First-principles data

With r2SCAN, we obtain for substitutional Ga on the Ge site at the 90° Shockley partial dislocation in germanium (space group Fd-3m) (Burgers vector 1/6⟨112⟩, line along ⟨110⟩, glide plane (111), core structure: glide set, with the double-period reconstruction, one defect per 16.1 Å of line) (remark: this method missed its lab check in Si) a defect–dislocation interaction energy at defect charge q = -1, with attraction counted as positive of 0.24 eV.
Calculations on the reaction Si(GeH3)Cl3(g) + e⁻ → SiCl3⁺(g) + GeH3(g) + 2e⁻ with PBE0-D3(BJ)//ωB97X-D3(BJ) (remark: not checked against measurements) yield a thermochemical onset at 0 K of 11.04 eV.
Calculations on one adsorbed Ru atom on the bare (10-10) surface of GaN with transition-state theory on r2SCAN+rVV10 (remark: this method missed its lab check on barriers) yield a per-path rate constant for hopping in the direction with the second-lowest barrier at 25 °C of 7.1e-06 s⁻¹, a per-path rate constant for hopping in the direction with the second-lowest barrier at 100 °C of 0.023 s⁻¹, a per-path rate constant for hopping in the direction with the second-lowest barrier at 250 °C of 240 s⁻¹ and a per-path rate constant for hopping in the direction with the second-lowest barrier at 400 °C of 40000 s⁻¹.
With r2SCAN on r2SCAN+rVV10 geometries, we obtain for La in place of Hf at the 180° domain wall on (010) in polar orthorhombic (Pca21) Hf0.5Zr0.5O2 (with the tetragonal pattern reversed and the polar layers in register, which is locally Pbca, cations ordered in planes that alternate along c, at +1% biaxial strain across the polar axis, charge -1, defect at (0, 0, 0) of the non-polar parent's cell, one defect per 53 Å² of wall, wall moving with oxygen crossing the cation plane) (remark: not checked against measurements) a DW migration barrier, defect-free, same wall area of 0.820 eV.
Calculations on YZnGe (space group P63/mmc) (r2SCAN structure) with r2SCAN + Boltzmann transport with a constant relaxation time (remark: this method missed its lab check on Hall coefficients for a constant mean free path; the mean Hall coefficient's sign depends on the scattering that is assumed) yield a weak-field ordinary Hall coefficient at 295 K with the magnetic field along the a axis of 1.85 ×10⁻¹⁰ m³/C, an ordinary weak-field Hall coefficient at 295 K with the field along the c axis (negative for electron-like carriers) of 4.57 ×10⁻¹⁰ m³/C and a 295 K ordinary Hall coeff. (low field, avg. over directions, − for electrons, + for holes) of 2.76 ×10⁻¹⁰ m³/C.
With RPBE, we obtain for Al_i in Mo3Al8 (space group C2/m) (unit cell angle β = 101°) (remark: the same calculation in r2SCAN missed its lab check on diffusion in compounds; the path runs obliquely to this direction) a migration barrier along c of 1.21 eV and an activation enthalpy for diffusion parallel to c, ΔHf + ΔHm, at stoichiometry and 300 °C of 4.86 eV.
Calculations on Al-terminated Os2Al3-type Ru2Al3(101) with a flat, clean surface (cut with its top layer 0.60 Å above the next (Ru) layer, primitive surface cell) with PBEsol + Boltzmann transport (remark: the same calculation in r2SCAN missed its lab check on pure metals) yield a 1 - p (0 for a specular surface) of 0.881, a resistivity increase due to surface scattering times film thickness, per surface, for thick films, averaged over the direction of current flow of 38.42 μΩ cm nm, a (ρ_film − ρ0)·t/2 for a thick film with two identical surfaces, j ∥ [010] of 5.18 μΩ cm nm, a (ρ_film − ρ0)·t/2 for a thick film with two identical surfaces, j ∥ [10-1] of 71.67 μΩ cm nm, a degree of diffuse electron scattering 1 - p without relaxation (0 when purely specular) of 0.852 and a surface-scattering contribution to the resistivity–thickness product per surface, thick-film limit, for fully diffuse scattering (p = 0) of 43.61 μΩ cm nm.
Calculations on RhI2_ad → RhI_ad + I_ad on RhSi(011) (MnP-type, Si-terminated, axes b < a < c) with r2SCAN+rVV10//rev-vdW-DF2 (remark: this method puts whole depositions too far uphill) yield an energy of reaction with all species adsorbed separately of 0.34 eV.
Calculations on a neutral N atom interacting with a neutral Hf atom in vacuum (classical trajectories on the repulsive branch of the lowest potential curve found, at the stated c.m. energy) with scalar-relativistic r2SCAN (remark: not checked against measurements) yield a MTCS at 100 eV of 2.62 Å², a MTCS at 300 eV of 1.63 Å², a MTCS at 1000 eV of 0.841 Å² and a MTCS at 3000 eV of 0.402 Å².
Calculations on the gas-phase dissociative ionization e⁻ + PbI3 → PbI2⁺ (rearranged) + I + 2 e⁻ with PBE0-D3(BJ)//ωB97X-D3(BJ) (remark: not checked against measurements) yield a thermochemical onset at 0 K of 9.24 eV.
Calculations on a C atom (in C3H5O2; bonded to 3 H and C) of reacted EtCOOH (split into C3H5O2 (on Al) and H (on O)) on pristine (0001) facet of α-phase Al2O3 (at a coverage of 0.73/nm²) with r2SCAN ΔSCF on r2SCAN+rVV10 geometries (remark: other products may be lower) yield a BE(C 1s) relative to E_vac of the surface prior to adsorption (single-line experimental calibration) of 290.34 eV.
Calculations on the reaction [CH3][N]1[Si]2[N]([CH3])[C]12[CH3]* → cyclo[C(CH3)N(CH3)SiN(CH3)]* on Ru(10-11) with harmonic transition-state theory on RPBE//rev-vdW-DF2 (remark: the barrier may be far too high, as the path may not begin at the reactant's lowest pose; further bonds break past the saddle) yield a log10 kr (s⁻¹) for the reverse reaction at 300 °C of 10.1.
With rev-vdW-DF2, we obtain for Cu(acac)2 adsorbed on Al-terminated θ-CuAl2(001) precovered with 5.5 C2H5 per nm² (1.83 nm² cell, acac: acetylacetonate) (remark: this method missed its lab check on clean surfaces; the surface itself rearranges; it may split as it lands; a bond is so stretched that an adsorbate may be little more than its pieces; it binds differently on the clean surface) a change in adsorption energy relative to the clean surface (positive = weaker binding) of 3.60 eV.
Calculations on an O atom (neighbours Ga at 1.83 Å (which has 4 O), Zn at 2.07 Å (5 O), In at 2.25 Å (6 O)) in amorphous form of InGaZnO4 (quenched structure 5, no defects, broadening of 1 eV, energy axis shifted so the ZnO peak matches experiment) with r2SCAN with half a core hole (remark: not checked against measurements; a learned potential made the glass) yield an O K-edge XANES peak height (absolute cross section, peak 1 of 3) of 1.24 Mb, an O K-edge absorption cross section at the 2nd of 3 peaks of 0.85 Mb and an O K-edge XANES peak cross-section (peak 3 of 3) of 0.38 Mb.
Calculations on the F_O-H_i associate in ordered Hf0.5Zr0.5O2 (space group Pc) (polar orthorhombic phase, Hf and Zr in alternate (001) planes, charge +1, spin 1/2, on the O site with 1 Hf and 2 Zr at a mean 2.11 Å, about C1 symmetry, nucleus: F with 2 Zr at 2.20 to 2.30 Å, 1 Hf at 2.25 Å and 1 O at 2.46 Å, part of the defect, 2.2 Å from the atom with the most spin) with HSE06 (remark: this charge is never the stable one; in a test radical the isotropic part was over 25% off the all-electron value) yield a smallest-magnitude principal value of the ¹⁹F hyperfine tensor of -10.9 MHz, a principal fluorine-19 hyperfine coupling of intermediate magnitude of 11.5 MHz, a largest-magnitude principal value of the ¹⁹F hyperfine tensor of -11.8 MHz and a core spin-polarization component of the ¹⁹F isotropic HFCC of -1.50 MHz.
With PBEsol + defect scattering theory, we obtain for nickel monosilicide (space group Pnma) (remark: not checked against measurements; this defect holds the excess only below a site fraction of about 2e-02 at 400 °C) a vacancy resistivity per at.% of Si in excess of stoichiometry, dilute limit, for vacant Ni sites of 21.4 micro-ohm cm.